Calculated properties

[HISS] zinc-blende GaAs [F-43m], on the r2SCAN structure: theoretical direct band gap = 1.73 eV; vs measured: band gap = 1.35 eV (cubic)
[HSE06] TlInP₂Se₆ [P1̄] (remark: it relaxed far from the starting structure): theoretical direct band gap = 2.53 eV
[HSEsol] cubic silicon hexaboride: theoretical direct band gap = 1.02 eV; vs measured: SiB6 (Pnnm): band gap = 0.5 eV (approximate)
[optB86b-vdW] calcite-type cadmium(II) carbonate: theoretical direct band gap = 3.75 eV